- Ru (elemental ruthenium) in P6₃/mmc, ordered alloy with W on 1 of 16 Ru sites, cell formula Ru₁₅W, SG P-6m2, charge 0, tensile axis [0001], other σij = 0: PBEsol true tensile stress (at 12.5% tensile strain) 46.7 GPa, true tensile stress (at 12.8% tensile strain) 46.0 GPa, true tensile stress (at 13.1% tensile strain) 45.5 GPa, true tensile stress (at 13.8% tensile strain) 44.7 GPa, true tensile stress (at 15% tensile strain) 43.5 GPa
- 4H-carborundum, (Al_Si + Si_C) complex, on the quasi-cubic site of C and the quasi-cubic site of Si, net spin 0 μB at charge +1 and 1 μB at charge 0: HSE06 transition level above valence band (+1/0) 0.72 eV, transition level below conduction band (+1/0) 2.42 eV
- vacuum-separated Hf₀.₅Zr₀.₅O₂ (101) slab containing 6 cation planes and constructed from the tetragonal structure (space group P42/nmc), indices on the 3.6×3.6×5.2 Å cell, Hf/Zr in alternate planes, no passivation, 1 Zn_Hf and 1 V_O per 45 Å² supercell, dopants in the top cation layer: one-shot HSE06 on r2SCAN+rVV10 orbitals and geometries (remark: not checked against measurements; the doped film is only metastable) solution energy (taking up wurtzite ZnO and giving off monoclinic HfO2) 0.226 eV per Zn
- the aqueous reaction H15FSi10 (SMILES F[Si]12[SiH2][SiH]3[SiH2][SiH]([SiH2][SiH]([SiH2]3)[SiH2]1)[SiH2]2) + NH2OH → H18FNOSi10 (SMILES NO[Si]1(F)[SiH2][SiH]2[SiH2][SiH]([SiH3])[SiH2][SiH]([SiH2]2)[SiH2]1), undissociated molecules at 1 mol/L in pure water, no explicit solvent: PBE0-D3(BJ)/SMD//B3LYP-D4 (remark: checked against only a few measurements) Gibbs energy of reaction at 25 °C -31.6 kJ/mol